wolframite-type magnesium molybdate, antimony on the molybdenum site, on 1 of 4 sublattice sites
functional: r2SCAN
net spin moment of the cell: 1 μB
largest spin moment on one atom: 0.293 μB

Ca2MgPd3Sb4 (P-4m2), yttrium on the calcium site, on 1 of 8 sublattice sites
functional: PBEsol
substitution energy: -0.11 eV

(110) Ru2Rh2NiAl5 surface (P4mm), 4.2 Å thick
functional: HSE06
work function: 4.79 eV

thortveitite-type In2Ge2O7 (C2/m), Si substituting for Ge, 1 in 6
functional: HSE06
computed widest gap near the Fermi level: 4.020 eV
computed gap between filled and empty levels: 4.020 eV
experimental value: undoped In2Ge2O7 (C2/m): band gap 4.43 eV

(110) Mg3ZrAu2 surface (Pmc2_1), 12.1 Å thick
functional: HSE06
work function: 4.00 eV

Cd7ZnS8 (Amm2), phosphorus on the sulfur site (site 1 of 6), on 1 of 16 sublattice sites
functional: HSE06
remark: doubtful: the k-mesh, or the interpolation on it, may be too coarse
computed widest gap near the Fermi level: 1.374 eV
net spin moment of the cell: 1 μB
largest spin moment on one atom: 0.411 μB

Ca4PdAg (P4/mcc)
functional: PBEsol
formation energy: -0.36 eV/atom

La2AgAs2S (C2/m)
functional: HSE06
density: 6.231 g/cm³
mean distance to the nearest neighbour: 2.659 Å
lattice constant a: 15.90 Å
lattice constant b: 4.660 Å
lattice constant c: 10.84 Å
β of the conventional cell: 131.1 °

Ga3Al3P4As2 (Cm), neutral P vacancy (site 2 of 4), 36-atom cell, from the pure elements
functional: PBEsol
formation energy: 3.82 eV

MgSc4AgZn2 (R-3m)
functional: r²SCAN-L
density of states within about 0.4 eV of the Fermi level: 0.875 states/eV per atom

NaLa2TlTe4 (P2/m), cadmium on the thallium site, on 1 of 4 sublattice sites
functional: r²SCAN50
remark: doubtful: a hybrid seldom loses a moment, so this one has probably kept a false state from its start
computed widest gap near the Fermi level: 1.907 eV
computed gap between filled and empty levels: 0.000 eV
net spin moment of the cell: 0.000 μB
largest spin moment on one atom: 0.000 μB

RuRh2Pt (I4/mmm)
functional: HSE06
density of states within about 0.2 eV of the Fermi level: 0.853 states/eV per atom
mean Fermi velocity: 5.888 10⁵ m/s

Pb3TiO5 (P21), Li substituting for Pb (site 2 of 3), 1 in 12
functional: r2SCAN
remark: doubtful: the result may have an error that comes from the set-up or the analysis
largest spin moment on one atom: 0.189 μB

(11-20) TaCrGaC surface (P-3m1), 4.5 Å thick
functional: PBEsol
magnetic moment: 0.07 μB/atom

Ir2Si (Pnma), ruthenium on the iridium site (site 1 of 2), on 1 of 16 sublattice sites
functional: optB88-vdW
density of states within about 0.4 eV of the Fermi level: 0.479 states/eV per atom

Hf2ZrNi (P4/mmm)
functional: PET-OMat-S (machine-learned potential)
lowest optical phonon at the zone centre (negative if imaginary): 74.98 cm⁻¹

Ca2RuSi2 (C2/m), (010) surface, 6.4 Å film
functional: r2SCAN
mean distance to the nearest neighbour: 2.581 Å
distance between the film's outermost nuclei: 4.974 Å
shortest distance between two atoms: 2.263 Å

Ba2TiSnO6 (Pmm2), sulfur on the oxygen site (site 1 of 5), on 1 of 24 sublattice sites
functional: r²SCAN+rVV10
computed widest gap near the Fermi level: 2.063 eV
computed gap between filled and empty levels: 2.063 eV

KInAu2I4 (I222)
functional: PBEsol
volume: 36.0 Å³/atom

Ta2S3 (P6322), Nb substituting for Ta (site 1 of 3), 1 in 24
functional: r²SCAN+SOC
density of states within about 0.4 eV of the Fermi level: 0.440 states/eV per atom

Sc5SiS5 (C2/m)
functional: HSE06
density of states within about 0.4 eV of the Fermi level: 0.183 states/eV per atom

MnAl2 (Cmcm), thallium on the aluminum site (next to 6 Al and 6 Mn), on 1 of 24 sublattice sites
functional: r2SCAN
remark: not the ground state
substitution energy: 2.15 eV

Sn3Si5 (Pmm2), neutral silicon-on-tin antisite (site 1 of 3), 32-site supercell, μ_Si at the Si-rich limit
functional: SevenNet-0 (machine-learned potential)
formation energy: -0.01 eV

Y3Cu2Al (P4/mmm), (110) surface, 9.7 Å film
functional: r2SCAN
density of states within about 0.2 eV of the Fermi level: 0.779 states/eV per atom